First-principles data

## Ru (0001), bare, reaction TiBr4 → TiBr3* + Br* at a full inhibitor layer of (dimethylamino)trimethylsilane (bound by SiMe3(NMe2) → SiC5H14N* + ½ H2; 1.9 per nm²), less one molecule per cell,, 1.57 nm² periodic slab model
r²SCAN+rVV10 results
remark: not checked against measurements; an unconfirmed saddle; the inhibitors move aside, over an unknown barrier
transition-state energy (relative to the separated reactants): -3.93 eV
activation barrier (from the adsorbed state): 0.50 eV
shift of the transition-state energy by the inhibitor (inhibited less uninhibited surface, each at its best site): 0.42 eV

## clean (100) surface of TiN, reaction Cu(dmap)2 → Cu(dmap)* + dmap* (Cu(dmap)2 = bis(1-dimethylamino-2-propoxo)copper) at a full inhibitor layer of aniline (bound by aniline → C6H6N* + ½ H2; 4.5 per nm²), 1.78 nm² periodic slab model
optB88-vdW//r²SCAN+rVV10 results
remark: not checked against measurements; a surface atom is drawn up, over an unknown barrier; from a constrained structure, not a true saddle
transition-state energy (relative to the separated reactants): 3.70 eV
shift of the transition-state energy by the inhibitor (inhibited less uninhibited surface, each at its best site): 7.38 eV

## amorphous SiO2 with 4.1 OH/nm², reaction O-H* + Ru(EtCp)2 → O-Ru(EtCp)* + EtCpH (Ru(EtCp)2 = bis(ethylcyclopentadienyl)ruthenium) at a full inhibitor layer of (tert-butyl)(dimethylamino)dimethylsilane (bound by SiMe2(tBu)(NMe2) + H* → SiC6H15* + C2H7N; 2.1 per nm²), 1.45 nm² periodic slab model
HSE06-D3(BJ)//r²SCAN+rVV10 results
remark: not checked against measurements; an unconfirmed saddle; one patch of a glass that a learned potential made; the slab has a lower form
transition-state energy (relative to the separated reactants): 1.80 eV
activation barrier (from the adsorbed state): 2.68 eV

## bare Cu(111), reaction [C4H11O3Si]* + HfCp(NMe2)3 → NMe2* + [C4H11O3Si]Hf(C5H5)(NMe2)2* (HfCp(NMe2)3 = (cyclopentadienyl)tris(dimethylamido)hafnium) at a full inhibitor layer of butyltrihydroxysilane (bound by Si(nBu)(OH)3 → SiC4H11O3* + ½ H2; 5.4 per nm²), 1.48 nm² cell
rev-vdW-DF2//r²SCAN+rVV10 results
remark: not checked against measurements; a surface atom is drawn up, over an unknown barrier; an inhibitor lifts off the surface, over an unknown barrier; from a constrained structure, not a true saddle; the reference layer relaxed to a lower form
transition-state energy (relative to the separated reactants): 3.60 eV
activation barrier (from the adsorbed state): 4.08 eV

## W(110) with a (2×1) overlayer of 0.5 ML O in threefold hollow sites, reaction [C4H9S]* + Hf(NMe2)4 → NMe2* + [C4H9S]Hf(NMe2)3 (Hf(NMe2)4 = tetrakis(dimethylamido)hafnium) at a full inhibitor layer of butanethiol (bound by BuSH → C4H9S* + ½ H2; 5.3 per nm²), 1.70 nm² periodic slab model
rev-vdW-DF2//r²SCAN+rVV10 results
remark: not checked against measurements; an inhibitor lifts off the surface, over an unknown barrier; from a constrained structure, not a true saddle
transition-state energy (relative to the separated reactants): 5.68 eV
activation barrier (from the adsorbed state): 6.19 eV

## bare amorphous HfO2, reaction [C6H5N]H* + Hf(NMe2)4 → [C6H5N]Hf(NMe2)3* + HNMe2 (Hf(NMe2)4 = tetrakis(dimethylamido)hafnium) at a full inhibitor layer of aniline (bound by aniline → C6H6N* + H*; 1.7 per nm²), less one molecule per cell,, 1.19 nm² cell
ωB97M-V//r²SCAN+rVV10 results
remark: not checked against measurements; one patch of a glass that a learned potential made; the reference layer relaxed to a lower form
transition-state energy (relative to the separated reactants): -2.07 eV
activation barrier (from the adsorbed state): 1.40 eV
reaction energy (from the separated reactants to the adsorbed products): -3.10 eV
reaction energy (from the separated reactants to the separated products): -2.21 eV